Simulation summary

r²SCAN predicts that an In atom (bonded to 6 O; to 5 O without the defect; 2.76 Å from the defect) at interstitial H (charge -1; as a hydroxyl; nearest metals Ga at 2.5 Å, Ga at 2.6 Å, In at 2.7 Å, In at 2.7 Å and In at 2.8 Å) in amorphous In-Ga-Zn oxide (In:Ga:Zn = 2:1:1) (remark: such values missed their lab check, which had only other elements; a learned potential made the glass; metals trap two of the electrons, and in HSE06 such forms are almost never as stable as charge +1; includes a lasting rearrangement of the glass) has a C_Q(¹¹⁵In) of 232 MHz and an asymmetry parameter η of the electric field gradient tensor of 0.35.
r²SCAN predicts that an In atom (neighbours O at 2.01, 2.06, 2.11 and 2.15 Å; nearest metal Ga at 3.27 Å; 3.5 Å from the defect) at interstitial H (charge +1; as a hydroxyl; nearest metals Ga at 2.4 Å, Ga at 2.7 Å, In at 2.8 Å, Ga at 3.1 Å and Ga at 3.4 Å) in amorphous In-Ga-Zn oxide (In:Ga:Zn = 3:2:1) (remark: such values missed their lab check, which had only other elements; a learned potential made the glass) has a C_Q(¹¹⁵In) of -347 MHz and an asymmetry parameter η of the electric field gradient tensor of 0.46.
LAK on r2SCAN geometries gives an In atom (bonded to 6 O; to 5 O without the defect; 3.06 Å from the defect) at interstitial H (charge -1; as a hydroxyl; nearest metals In at 2.4 Å, Zn at 2.6 Å, In at 2.8 Å, In at 2.8 Å and In at 3.1 Å) in amorphous 4:1:1 indium-gallium-zinc oxide (remark: such values missed their lab check, which had only other elements; a learned potential made the glass; metals trap two of the electrons, and in HSE06 such forms are almost never as stable as charge +1; includes a lasting rearrangement of the glass) a C_Q(¹¹⁵In) of 194 MHz.
LAK on r2SCAN geometries gives an In atom (bonded to 6 O; 2.57 Å from the defect) at interstitial H (charge +1; as a hydroxyl; nearest metals In at 2.6 Å, Ga at 2.8 Å, In at 2.8 Å, Ga at 3.0 Å and Ga at 3.0 Å) in amorphous ternary oxide containing indium and gallium in a mole ratio of 1 to 1 (remark: such values missed their lab check, which had only other elements; a learned potential made the glass) a C_Q(¹¹⁵In) of -337 MHz.
r²SCAN predicts that an In atom (bonded to 5 O; 3.52 Å from the defect) at an O vacancy (charge 0; the missing O was bonded to 2 In and 1 Ga; nearest metals Ga at 1.6 Å, In at 2.0 Å, In at 2.2 Å, Ga at 3.0 Å and In at 3.5 Å) in amorphous In-Ga oxide (In:Ga = 3:1) (remark: such values missed their lab check, which had only other elements; a learned potential made the glass; the sign means little, as η is near 1) has a C_Q(¹¹⁵In) of -126 MHz and an asymmetry parameter η of the electric field gradient tensor of 0.98.
HSE06 on r2SCAN geometries predicts that an In atom (neighbours O at 2.09, 2.10 and 2.17 Å; H at 1.75 Å; nearest metal In at 3.42 Å; 1.75 Å from the defect) at interstitial H (charge -1; as H on metal; nearest metals In at 1.7 Å, In at 3.1 Å, In at 3.2 Å, Ga at 3.4 Å and Ga at 3.5 Å) in amorphous 2:2:1 indium-gallium-zinc oxide (remark: such values missed their lab check, which had only other elements; a learned potential made the glass; usually not the lowest form at this charge; includes a lasting rearrangement of the glass) has a C_Q(¹¹⁵In) of -347 MHz and an asymmetry parameter η of the electric field gradient tensor of 0.83.
LAK on r2SCAN geometries gives an In atom (bonded to 6 O; 3.06 Å from the defect) at interstitial H (charge -1; as H on metal; nearest metals Zn at 1.7 Å, In at 1.8 Å, In at 3.1 Å, Zn at 3.1 Å and In at 3.3 Å) in amorphous ternary oxide containing indium and zinc in a mole ratio of 1 to 1 (remark: such values missed their lab check, which had only other elements; a learned potential made the glass; usually not the lowest form at this charge; includes a lasting rearrangement of the glass) a C_Q(¹¹⁵In) of 188 MHz.
LAK on r2SCAN geometries predicts that an In atom (with a share of the trapped electrons; neighbours O at 2.16, 2.19, 2.19, 2.25 and 2.55 Å; nearest metal Zn at 2.63 Å; 2.0 Å from the defect) at an O vacancy (charge 0; the missing O was bonded to 1 In, 1 Ga and 2 Zn; nearest metals Zn at 1.8 Å, Ga at 1.9 Å, In at 2.0 Å, Zn at 2.5 Å and Zn at 3.7 Å) in amorphous InGaZnO4 (cooled at 270 K/ps) (remark: such values missed their lab check, which had only other elements; a learned potential made the glass) has a C_Q(¹¹⁵In) of -183 MHz and an asymmetry parameter η of the electric field gradient tensor of 0.88.
r²SCAN predicts that an In atom (bonded to 5 O and 1 H; to 5 O without the defect; 1.94 Å from the defect) at interstitial H (charge -1; as H on metal; nearest metals In at 1.8 Å, In at 2.0 Å, In at 2.9 Å, Zn at 3.0 Å and Zn at 3.0 Å) in amorphous 1:1:2 indium-gallium-zinc oxide (remark: such values missed their lab check, which had only other elements; a learned potential made the glass; usually not the lowest form at this charge; includes a lasting rearrangement of the glass) has a C_Q(¹¹⁵In) of 178 MHz and an asymmetry parameter η of the electric field gradient tensor of 0.13.
LAK on r2SCAN geometries predicts that an In atom (bonded to 6 O; 3.11 Å from the defect) at an O vacancy holding two H (charge +2; as one H on metal and a hydroxyl; the missing O was bonded to 2 In, 1 Ga and 1 Zn; nearest metals Ga at 1.8 Å, In at 2.2 Å, Zn at 2.5 Å, In at 2.5 Å and In at 3.6 Å) in amorphous 2:3:1 indium-gallium-zinc oxide (remark: such values missed their lab check, which had only other elements; a learned potential made the glass) has a C_Q(¹¹⁵In) of 206 MHz.
LAK on r2SCAN geometries gives an In atom (bonded to 5 O; 3.78 Å from the defect) at an O vacancy (charge 0; the missing O was bonded to 2 In and 1 Zn; nearest metals Zn at 1.7 Å, In at 1.9 Å, In at 2.1 Å, In at 3.3 Å and Zn at 3.5 Å) in amorphous 2:1:3 indium-gallium-zinc oxide (remark: such values missed their lab check, which had only other elements; a learned potential made the glass; it may ionize in a larger cell) a C_Q(¹¹⁵In) of -160 MHz.
LAK on r2SCAN geometries predicts that an In atom (with a share of the trapped electrons; neighbours O at 2.16, 2.19 and 2.25 Å; nearest metal In at 3.01 Å; 1.9 Å from the defect) at an O vacancy (charge 0; the missing O was bonded to 3 In; nearest metals In at 1.9 Å, In at 2.5 Å, In at 2.5 Å, In at 3.1 Å and In at 3.3 Å) in amorphous In-Zn oxide (In:Zn = 5:1) (remark: such values missed their lab check, which had only other elements; a learned potential made the glass; it may ionize in a larger cell) has a C_Q(¹¹⁵In) of -230 MHz and an asymmetry parameter η of the electric field gradient tensor of 0.50.